{"compound": "N diffusion along the coincidence interface of W(001) with TiN(001)", "system": "matched at 8:9 surface cells, rotated by 45°, TiN strained by -0.2% and -0.2%", "method": "RPBE", "remark": "the same calculation in r2SCAN missed its lab check; an idealized interface; metastable, as the host can rebuild around the defect", "energy of N in the substitutional position above its ground-state configuration there [eV]": 0.86}
{"compound": "N diffusion along the coincidence interface of Ru(0001) with N-terminated WC-type TaN(0001)", "system": "near-coincidence 16:13 cell, rotated through 13.9°, TaN layer under 2.2% and 2.2% in-plane strain", "method": "RPBE", "remark": "the same calculation in r2SCAN missed its lab check; an idealized interface", "energy of N in the substitutional position above its ground-state configuration there [eV]": 0.00}
{"compound": "N diffusion along the coherent interface of Rh(111) with Ru(0001)", "system": "1:1 coincidence cell, rotation angle 0°, Ru strained by -0.6% and -0.6%", "method": "DFT (r2SCAN)", "remark": "this method missed its lab check; an idealized interface", "energy of N in the substitutional position above its ground-state configuration there [eV]": 1.19, "energy penalty for interstitial occupancy by N relative to its most stable state there [eV]": 0.00}
{"compound": "N diffusion along the coincidence interface of Rh(111) with TiN(001)", "system": "matched at 16:11 surface cells, rotated by 4.3°, TiN strained by 2.4% and -0.8%", "method": "DFT (r2SCAN)", "remark": "this method missed its lab check; an idealized interface", "energy of N in the substitutional position above its ground-state configuration there [eV]": 0.83, "energy penalty for interstitial occupancy by N relative to its most stable state there [eV]": 0.00}
{"compound": "boundary diffusion of N in hcp Ru along the (10-12)[1-210] symmetric tilt boundary", "method": "RPBE", "remark": "the same calculation in r2SCAN missed its lab check", "energy of N in the substitutional position above its ground-state configuration there [eV]": 1.22, "energy penalty for interstitial occupancy by N relative to its most stable state there [eV]": 0.00}
{"compound": "N diffusion along the coincidence-site-lattice interface between Cu(111) and Ta-terminated WC-structured TaN(0001)", "system": "near-coincidence 4:3 cell, rotated through 30°, TaN layer under -0.6% and -0.6% in-plane strain", "method": "DFT (PBEsol)", "remark": "the same calculation in r2SCAN missed its lab check; an idealized interface", "energy of N in the substitutional position above its ground-state configuration there [eV]": 0.45, "energy penalty for interstitial occupancy by N relative to its most stable state there [eV]": 0.00}